Computed values

crystal  space group  system  functional  average DOS within approximately ±0.4 eV of the Fermi level [states/eV per atom]
Ca2Ir3Si  R-3m  As substituting for Si, 1 in 4  rev-vdW-DF2  0.661